Simulation summary

| Crystal | Space group | System | Theory | Remark | Result |
|---|---|---|---|---|---|
| (110) CuMoNi$_{2}$ surface | P4/mmm, No. 123 | 5.5 Å thick | DFT (PBEsol) | doubtful | density of states within about 0.2 eV of the Fermi energy 0.723 states/eV per atom |
| (001) Bi$_{2}$LaSb$_{2}$ surface | Cmcm, No. 63 | 9.5 Å thick | HLE17 | doubtful | density of states within about 0.2 eV of the Fermi energy 0.483 states/eV per atom |
| Fe7Ir | I4/mmm | (100) surface, 6.0 Å film | r2SCAN+rVV10 | - | density of states within about 0.2 eV of the Fermi energy 0.862 states/eV per atom; highest spin moment of any atom 3.120 μ_B |
| Hf$_{4}$N$_{4}$Ta | I4/m, No. 87 | - | DFT (PBEsol) | - | density of states within about 0.2 eV of the Fermi energy 0.293 states/eV per atom |
| LaPd2Ga | R-3m | (10-10) surface, 7.6 Å film | DFT (PBEsol) | - | density of states within about 0.2 eV of the Fermi energy 0.633 states/eV per atom |
| TiNbSb | P4/nmm | (001) surface, 17.6 Å film | DFT (PBEsol) | - | density of states within about 0.2 eV of the Fermi energy 0.862 states/eV per atom |
| BFe$_{2}$SiY | I4mm, No. 107 | - | HSE06 hybrid DFT | - | density of states within about 0.2 eV of the Fermi energy 0.410 states/eV per atom; spin polarization near the Fermi level -20.43 %; highest spin moment of any atom 3.002 μ_B |
| CoRu$_{2}$Sc$_{3}$ | P4/mmm, No. 123 | - | HSE06 hybrid DFT | - | density of states within about 0.2 eV of the Fermi energy 0.362 states/eV per atom |
| (10$\bar{1}$0) AuInY surface | P$\bar{6}$2m, No. 189 | 6.6 Å thick | r2SCAN meta-GGA | doubtful | density of states within about 0.2 eV of the Fermi energy 1.102 states/eV per atom |
| BaCu$_{2}$P$_{2}$ | I4/mmm, No. 139 | - | HSE06 hybrid DFT | - | density of states within about 0.2 eV of the Fermi energy 0.422 states/eV per atom |
| F$_{6}$K$_{2}$NaZn | - | thin (110)-oriented layer, approximately 9 Å thick, with Br on the outermost F sites | HSE03 | - | density of states within about 0.2 eV of the Fermi energy 0.048 states/eV per atom |
| TaNiSi | R-3m | (10-11) surface, 13.2 Å film | HSEsol | - | density of states within about 0.2 eV of the Fermi energy 0.504 states/eV per atom |
| Zr3Ti3Ge2Si | P-62m | - | DFT (PBEsol) | - | density of states within about 0.2 eV of the Fermi energy 0.618 states/eV per atom; G$_{H}$ 85.12 GPa; isotropic Young's modulus in the Voigt–Reuss–Hill (VRH) scheme 212.9 GPa; elastic stiffness coefficient c$_{11}$ 257.9 GPa; elastic stiffness coefficient c$_{12}$ 74.91 GPa; elastic stiffness coefficient c$_{13}$ 106.0 GPa |
| (010) CuPtSb surface | Cmce, No. 64 | 12.0 Å thick | r2SCAN meta-GGA | - | density of states within about 0.2 eV of the Fermi energy 0.496 states/eV per atom |
| Sc3BiTe2 | I4/mmm | (110) surface, 8.8 Å film | HSE06 hybrid DFT | - | density of states within about 0.2 eV of the Fermi energy 0.390 states/eV per atom |
| (001) Bi$_{4}$SY$_{5}$ surface | I4/m, No. 87 | 6.1 Å thick | DFT (PBEsol) | doubtful | density of states within about 0.2 eV of the Fermi energy 0.333 states/eV per atom |